Computed values

r2SCAN + SOC + Boltzmann transport with a constant relaxation time predicts that Chevrel-phase lanthanum molybdenum sulfide (r2SCAN-relaxed structure) (remark: the same calculation in r2SCAN missed its lab check on Hall coefficients for a constant mean free path; so anisotropic that a polycrystal's value can lie far from the mean) has an ordinary weak-field Hall coefficient at 295 K (negative if electron-like) (field along a) of 11.3 ×10⁻¹⁰ m³/C, an ordinary weak-field Hall coefficient at 295 K (negative if electron-like) (field along c) of 43.7 ×10⁻¹⁰ m³/C and an ordinary weak-field Hall coefficient at 295 K (negative if electron-like) (averaged over directions) of 22.1 ×10⁻¹⁰ m³/C.
transition-state theory on HSE06//r2SCAN+rVV10 with r2SCAN+rVV10's prefactor predicts that a single Cu adatom on bare wurtzite ZnO(10-10) (remark: the same calculation in r2SCAN+rVV10 missed its lab check on barriers) has a rate per path of hopping in the second easiest direction (25 °C) of 0.00074 s⁻¹, a rate per path of hopping in the second easiest direction (100 °C) of 1.1 s⁻¹, a rate per path of hopping in the second easiest direction (250 °C) of 4600 s⁻¹ and a rate per path of hopping in the second easiest direction (400 °C) of 460000 s⁻¹.
PBEsol on rescaled r2SCAN geometries gives the S–vacancy complex in rhodium (Rh) in Fm-3m (S coordinated by 8 Rh, vacancy formation energy included, S from H2S releasing H2) (remark: not checked against measurements) a solution energy (without zero-point energy) of 1.17 eV and a solution energy (with zero-point energy from r2SCAN) of 1.07 eV.
r2SCAN+rVV10 predicts that anatase-phase TiO2 with 1 Ti replaced by Y and 1 O replaced by Cl in a cell of 8 formula units (fully optimized lattice, most stable atomic arrangement found) (remark: this method missed its lab check; these methods wrongly put other TiO2 phases below rutile) has an energy relative to the rutile phase of 123.7 meV per formula unit.
r2SCAN predicts that an extra Ir atom in amorphous Ni50Zr50 (relaxed from the largest voids, mean over sites) (remark: a learned potential made the glass) has a Bader charge of Ir (at the easiest hop's saddle) of -1.84 e, a Bader volume of Ir (at the easiest hop's saddle) of 23.6 Å³, a magnetic moment of Ir (at the easiest hop's saddle) of 0.0 μB and a distance from Ir to its nearest atom (at the easiest hop's saddle) of 2.46 Å.
HSE06 predicts that interstitial Ni in monoclinic HfO2 in P21/c (charge -1, spin 1/2, about C1 symmetry, nucleus: O with 1 Ni at 1.94 Å and 3 Hf at 2.07 to 2.15 Å, 1.94 Å from the atom with the most spin) (remark: this charge is never the stable one) has a net p spin on the atom (in its PAW sphere) of 0.045 electrons.
HSE06 on r2SCAN geometries predicts that a Ga atom (neighbours O at 1.87, 1.88, 2.08 and 2.09 Å; nearest metal Zn at 2.85 Å; 1.94 Å from the defect) with the most spin in its sphere at an O vacancy (charge +1; the missing O was bonded to 1 Ga and 3 Zn; nearest metals Ga at 1.9 Å, Zn at 2.2 Å, Zn at 2.3 Å, Zn at 2.5 Å and Zn at 3.5 Å) in a-Ga-Zn-O (cation ratio Ga:Zn = 1:2) (remark: a learned potential made the glass; it may ionize in a larger cell; this form is never the stable one in HSE06) has a net s spin on the atom (in its PAW sphere) of 0.138 electrons, a net p spin on the atom (in its PAW sphere) of 0.091 electrons and a net d spin on the atom (in its PAW sphere) of 0.004 electrons.
ωB97X-D3(BJ) predicts that gaseous CH3CF2⁺ (singlet, cation of: 1,1-difluoroethyl radical) has a zero-point energy of 1.316 eV and a highest harmonic wavenumber of 3199 cm-1.
transition-state theory on optB88-vdW//r2SCAN+rVV10 gives the reaction SiH3(nBu) → C4H11Si* + H* (by C-H scission; SiH3(nBu) = butylsilane) on clean tungsten (110) surface (surface cell area 1.13 nm², p = 10 Pa) (remark: r2SCAN+rVV10 missed its lab check on sticking probabilities; a lower path may exist; assumes that the H is carried off; with estimated vibrations) a log10 of the net rate per site in s⁻¹, ignoring competing reactions (150 °C) of 3.0, a log10 of the net rate per site in s⁻¹, ignoring competing reactions (250 °C) of 4.3, a log10 of the net rate per site in s⁻¹, ignoring competing reactions (350 °C) of 4.3 and a log10 of the net rate per site in s⁻¹, ignoring competing reactions (450 °C) of 4.3.
optB88-vdW//rev-vdW-DF2 predicts that loss of one N atom from adsorbed CH2N to the surface, forming CH2* and N*, on Al-terminated Al3Ti(110) (remark: the same calculation in rev-vdW-DF2 missed its lab check) has an activation barrier from the adsorbed reactant of 1.11 eV.
RPBE predicts that a Cu vacancy defect in Cu2Al3 in P-3m1 (remark: the same calculation in r2SCAN missed its lab check on diffusion in compounds) has an effective formation energy (stoichiometric crystal at 300 °C) of 0.17 eV.
HSE06 gives Zn on Ga's site in wurtzite GaN in P63mc (charge 0, spin 1/2, about Cs symmetry, nucleus: Ga with 4 N at 1.93 to 1.96 Å, 5.0 Å from the atom with the most spin, mean of 2 alike) a quadrupole coupling eQVzz/h of ⁶⁹Ga of -4.30 MHz, a field-gradient asymmetry η of 0.52, a net spin on the atom (in its Voronoi cell) of 0.002 electrons, a net s spin on the atom (in its PAW sphere) of -0.001 electrons, a net p spin on the atom (in its PAW sphere) of 0.003 electrons and a net d spin on the atom (in its PAW sphere) of 0.003 electrons.
HSE06 on r2SCAN geometries predicts that an O atom (bonded to 3 Ga; 2.66 Å from the defect) at an O vacancy (charge 0; the missing O was bonded to 3 Ga; nearest metals Ga at 1.5 Å, Ga at 1.7 Å, Ga at 2.6 Å, Ga at 3.4 Å and Zn at 3.4 Å) in In-Ga-Zn oxide (amorphous, 1:2:1 metal atomic ratio) (remark: such values missed their lab check; a learned potential made the glass) has a quadrupole coupling C_Q of ¹⁷O of 6.47 MHz.
ωB97M-V/SMD//B3LYP-D4 predicts that the third transition state in the aqueous cleavage of the Si-N bond of Si(NHSiH3)2(OH)-NHSiH3 (a cluster model of silicon nitride) by OH⁻ with N(CH3)4⁺ (3 further explicit waters, etchant at 1 mol/L, its parts already together, associative path; at this point: Si-N breaks) has a Si-N Wiberg bond order (bond to the leaving group) of 0.17, an intrinsic atomic orbital charge on the central Si of 1.79 e and an intrinsic atomic orbital charge on the leaving N of -0.99 e.
harmonic transition-state theory on rev-vdW-DF2 gives *CH3CHCH2 → *CH3CCH2 + *H over Co(0001) (remark: this method missed its lab check on barriers) a log10 of the forward rate constant in s⁻¹ (200 °C) of 8.9, a log10 of the forward rate constant in s⁻¹ (300 °C) of 9.6, a log10 of the forward rate constant in s⁻¹ (400 °C) of 10.2, a log10 of the backward rate constant in s⁻¹ (300 °C, per site at unit coverages) of 9.2 and a log10 of the reaction probability per collision from the gas (300 °C) of 0.0.
PBEsol + Landauer transport predicts that Ti solute at the fcc Cu Σ3 (112)[1-10] STGB (substitutional at Cu site, 3.19 solute atoms/nm²) (remark: the same calculation in r2SCAN missed its lab check on pure metals' clean boundaries; may not be converged) has a specific resistance added to the clean boundary's of 0.374 fΩ m², a specific resistance of 0.478 fΩ m², a mean electron reflection probability of 35.1 % and a Landauer conductance per area of 0.7332 ×10¹⁵ S/m².
scalar-relativistic PBE0 predicts that a single gas-phase pair of neutral Mg and Te atoms (lowest state found, classical two-body scattering using the repulsive portion of V(R), COM collision energy) (remark: not checked against measurements) has a momentum-transfer cross section (at 100 eV) of 3.83 Å², a momentum-transfer cross section (at 300 eV) of 2.29 Å² and a momentum-transfer cross section (at 1000 eV) of 1.16 Å².
transition-state theory on HSE06-D3(BJ)//r2SCAN+rVV10 predicts that MoO2Cl2 adsorbed on a full inhibitor layer of 1,2,4-triazole (bound by triazole + OH* → C2H2N3* + H2O; 2.7 per nm²), less one molecule per cell, on a-Al2O3 (7.2 OH/nm²) (supercell area of 1.11 nm²) (remark: not checked against measurements; one patch of a glass that a learned potential made; the slab has a lower form; with estimated vibrations) has a Arrhenius activation energy of molecular desorption (400 °C) of 1.55 eV, a log10 of the rate constant of molecular desorption in s⁻¹ (250 °C) of 2.1, a log10 of the rate constant of molecular desorption in s⁻¹ (400 °C) of 5.4 and a log10 of the rate constant of molecular desorption in s⁻¹ (550 °C) of 7.5.
LDA predicts that the perovskite modification of CaTiO3 ((111)-oriented film under 0% biaxial strain, Pnma phase) (remark: not checked against measurements) has a strain energy relative to the stress-free cell of 3.5 meV per formula unit and a mean in-plane stress (positive if tensile) of 1.2 GPa.
optB88-vdW//rev-vdW-DF2 predicts that the reaction Ti(NH)I3* → TiI3* + NH* on N/Ti-terminated TiN(100) (remark: this method puts whole depositions too far uphill) has a reaction energy (each species adsorbed separately) of 1.94 eV.
DD-PBE0 on HSE06 geometries predicts that the O–Hf complex (O(i)–Hf(Si)) in quartz (silica) in P3_221 (charge -1, spin 1/2, about C1 symmetry, nucleus: Si with 4 O at 1.59 to 1.63 Å, 2.96 Å from the atom with the most spin) (remark: the isotropic part lacks core polarization) has an isotropic ²⁹Si hyperfine coupling a of 1.31 MHz and an axial ²⁹Si hyperfine coupling b (A∥ = a + 2b) of -0.44 MHz.
ωB97M-V/C-PCM//B3LYP-D4 predicts that the aqueous cleavage of the Si-N bond of Si(NH2)2(OH)-NHSiH3 (a cluster model of silicon nitride) by HF with H3PO4 (3 further explicit waters, etchant at 1 mol/L, its parts already together, associative path) (remark: this method missed its lab check) has a Gibbs energy of the product complex relative to the separated reactants (25 °C) of -107.6 kJ/mol.
LAK on r2SCAN geometries gives an In atom (bonded to 5 O; 3.60 Å from the defect) at interstitial H (charge -1; as H on metal; nearest metals Ga at 1.7 Å, Zn at 1.7 Å, Zn at 2.8 Å, Ga at 3.1 Å and Zn at 3.2 Å) in amorphous InGaZnO4 (remark: such values missed their lab check, which had only other elements; a learned potential made the glass; usually not the lowest form at this charge) a quadrupole coupling C_Q of ¹¹⁵In of -283 MHz.
rev-vdW-DF2 gives Ru(C2H4)F4 on the (0001) surface of ruthenium (remark: some starts fell apart, so it may be short-lived) a shortest bond from adsorbate Ru to surface Ru of 2.63 Å, a shortest bond from adsorbate F to surface Ru of 2.08 Å, a longest Ru-C bond length within the adsorbate of 2.19 Å, a C-C bond length within the adsorbate of 1.40 Å and a longest Ru-F bond length within the adsorbate of 2.07 Å.